Calculations on the (001) surface of Eu2Ge (space group Pnma) (ending in Eu over Ge) with DFT-r2SCAN yield a surface energy per unit area of 0.7 J/m².
With DFT-r2SCAN, we obtain for NbRuP (space group No. 62) a mean atomic volume of 14 A^3/atom.